{"formula": "the product complex of the gas-phase ligand exchange RhCl3 + SiH(CH3)3 → RhHCl2 + SiCl(CH3)3", "case": "singlet", "xc": "ωB97X-D3(BJ)", "total Hirshfeld charge on the first reactant's atoms [e]": -0.24}